Simulation summary

Crystal, Symmetry, System, Functional, Remark, Result, experimental value
InAlN2, "I-42d, no. 122", "Hg substituting for Al (HgAl), 1/10 substitution", PBE+D3(BJ), "doubtful: a missing or small moment may come from starting with too little spin, or none", net μ_spin per cell 0.000 Bohr magnetons; largest local spin magnetic moment μ_spin 0.000 Bohr magnetons, -
Ni2GeSi, "P2_1/m, no. 11", "(010) surface, t_film = 6.7 Å", DFT-LDA, -, computed Eg 0.00 eV, -
HfTi3Si4, "Pm, no. 6", -, DFT (PBEsol), -, electronic density of states near the Fermi level (within about 0.4 eV) 0.380 states/eV per atom, -
zincblende gallium monoarsenide, -, -, DFT (PBEsol), -, computed largest gap near EF 0.423 eV; computed occupied-unoccupied gap 0.423 eV, band gap = 1.43 eV (zincblende)
LiAlO2, P41212, "(001) surface, 11.0 Å film", PBEsol+D3, -, computed minimum vertical band gap 3.860 eV, -
HfZr2N3, I4/mmm, "neutral H interstitial, 30-atom cell", DFT (PBEsol), -, electronic density of states near the Fermi level (within about 0.4 eV) 0.298 states/eV per atom, -
InGa3Al2N6, "P3m1, no. 156", -, DFT (PBE), -, a 3.243 Å; lattice parameter c 15.89 Å, -
cubic perovskite BaMoO3, "Pm-3m, no. 221", -, DFT (PBE), -, electronic density of states near the Fermi level (within about 0.4 eV) 0.414 states/eV per atom, -
CsHSO4, P21/c, -, DFT (PBEsol), -, formation energy per atom -1.69 eV/atom, "formation enthalpy = -282.9 kcal/mol, or -1.7525 eV/atom"
β-carborundum, -, "B substituting for Si (BSi), 1/16 substitution", DFT (r2SCAN), -, a 4.326 Å; mean distance between the dopant and its 4 nearest neighbours 1.754 Å; relative change in volume per atom -1.975 %, -
InScN2, P3m1, "(11-20) surface, 5.3 Å film", DFT (PBE), doubtful: it includes the strain energy of another functional's geometry, γ_surf 1.52 J m-2, -
1T-titanium(IV) selenide, -, "sheet, 2L", PBE+D3(BJ), -, ⟨dNN⟩ 2.544 Å; vertical distance between the top and bottom atoms 9.079 Å; average spacing between adjacent layers 5.939 Å, -
Ti6Pt7Al16, "Fm-3m, no. 225", "Sn substituting for Al (SnAl) (12-fold site), 1/16 substitution", DFT (PBE), -, a 12.31 Å; mean distance between the dopant and its 12 nearest neighbours 2.891 Å; relative change in volume per atom 1.932 %, -
alpha-tungsten monoboride, -, "(110) surface, t_film = 6.6 Å", DFT (r2SCAN), -, ⟨dNN⟩ 2.012 Å; film thickness measured between the outermost atomic centers 5.420 Å; shortest nearest-neighbor distance 1.779 Å, -
GeSi11, P3m1, "neutral Si-on-Ge antisite, 48-atom cell, Si-rich", PW91, doubtful: it includes the strain energy of another functional's geometry, E_form 0.23 eV, -
Al3NPAs, P3m1, "(11-20) surface, 7.3 Å film", DFT (r2SCAN), -, computed Eg 1.72 eV, -